## the gas-phase protolysis MoOF4 + CH3CH(CH3)OH → MoO(CH3CH(CH3)O)F3 + HF
ωB97X-D3(BJ) results
d(Mo-F) for the reacting bond of reactant 1: 1.84 Å
MBO of the reacting Mo–F bond in reactant 1: 0.90
Hirshfeld partial charge on the Mo atom of the first reactant: 1.13 e
H–O bond length (reacting bond, second reactant): 0.96 Å
H-O Mayer BO (reacting bond, reactant 2): 0.98

## gas-phase Mo(CH3)F5 + Al(CH3)3 ligand-exchange product complex before dissociation into Mo(CH3)2F4 and Al(CH3)2F, 2S+1 = 1
ωB97X-D3(BJ) results
interatomic distance R(Mo-F) for the bond cleaved during the reaction: 2.15 Å
Mayer bond order of the Mo–F bond broken in the reaction: 0.40
interatomic distance R(Al-C) for the bond cleaved during the reaction: 4.32 Å
Mayer bond order of the Al–C bond broken in the reaction: 0.00
Mo-C bond distance (bond that forms during the reaction): 2.10 Å
bond order (Mayer) of the Mo–C bond formed on going from reactants to products: 1.14

## silylation channel of the gas-phase MoF6 + Si2Cl6 reaction leading to Mo(SiCl3)F5 + SiCl3F
ωB97X-D3(BJ) results
d(Mo-F) for the reacting bond of reactant 1: 1.82 Å
MBO of the reacting Mo–F bond in reactant 1: 0.97
Hirshfeld partial charge on the Mo atom of the first reactant: 1.15 e
length of the reacting Si–Si bond in the second reactant: 2.31 Å
MBO(Si–Si) for the reacting bond in the second reactant: 0.90
net atomic charge of the reacting Si in reactant 2 by Hirshfeld partitioning: 0.24 e